First-principles data

Formula, Space group, System, measured, Functional, Remark, Formation enthalpy [eV]
rhombohedral Sb, R-3m, "neutral Sb vacancy, under -2% of biaxial strain in the (0001) plane, 32-atom cell, from the pure elements", "Sb (rhombohedral, R-3m): vacancy formation energy 1.4 eV", GGA-PBE, doubtful: it includes the strain energy of another functional's geometry, 0.79
Ti7NiSi8, Cm, "neutral Ti-site vacancy (V(Ti)) (site 4 of 5), 32-atom supercell, referenced to the pure elements", -, GGA-PBEsol, doubtful: it includes the strain energy of another functional's geometry, 3.39
InAlO3, R32, "neutral O-site vacancy (V(O)) (next to 2 Al), 40-atom supercell, referenced to the pure elements", -, GGA-PBEsol, -, 5.27
marcasite-type ruthenium diantimonide, Pnnm, "neutral Ru-site vacancy (V(Ru)), 24-atom host supercell, Ru-rich regime", -, SevenNet-l3i5 (machine-learned potential), -, 0.96
ZrTiN2, P3m1, "neutral N vacancy, 36-atom cell, from the pure elements", -, PET-OMat-S (machine-learned potential), -, 3.08
lautite (CuAsS), Pnma, "neutral S vacancy, 24-atom cell, from the pure elements", -, DFT-LDA, doubtful: it includes the strain energy of another functional's geometry, 2.43
LaGa2, P6/mmm, "neutral interstitial N atom (N(i)), 24-atom host supercell, Ga-rich regime", -, DFT-LDA, doubtful: it includes the strain energy of another functional's geometry, -1.22
Cd3ZnSSe3, R3m, "neutral Cd-site vacancy (V(Cd)), 32-atom supercell, referenced to the pure elements", -, GGA-PBE, -, 3.36
VMn, Pm-3m, "neutral Mn vacancy, 32-atom cell, Mn-rich", -, SevenNet-l3i5 (machine-learned potential), -, 2.77
SnTe, R-3m, "neutral Sn vacancy, under +0.75% of biaxial strain in the (0001) plane, 32-atom cell, Te-rich", -, MACE-MPA-0 (machine-learned potential), -, -0.02
In3GaSe3S, P3m1, "neutral In-site vacancy (V(In)) (next to 1 In and 3 Se), 32-atom supercell, referenced to the pure elements", -, MACE-MPA-0+D3(BJ) (machine-learned potential), -, 2.41
IrCoCuAl3, P4mm, "neutral Cu-site vacancy (V(Cu)), 24-atom supercell, referenced to the pure elements", -, LAK, doubtful: it includes the strain energy of another functional's geometry, 0.57
LiPd7, Fm-3m, "neutral Pd-site vacancy (V(Pd)) (next to 2 Li and 10 Pd), 32-atom host supercell, Pd-rich regime", -, GGA-PBEsol, -, 1.44
Sb4S3Se3, Pm, "neutral S self-interstitial (S(i)), 40-atom supercell, referenced to the pure elements", -, r2SCAN+rVV10, doubtful: it includes the strain energy of another functional's geometry, 0.79
TiTa2NbCo8, P3m1, "neutral Co-site vacancy (V(Co)) (site 3 of 4), 36-atom supercell, referenced to the pure elements", -, PET-OMat-S (machine-learned potential), -, 1.82
GaAl3P2As2, P1, "neutral Al antisite on the Ga site (Al(Ga)), 32-atom supercell, referenced to the pure elements", -, GGA-PBE, doubtful: it includes the strain energy of another functional's geometry, -0.37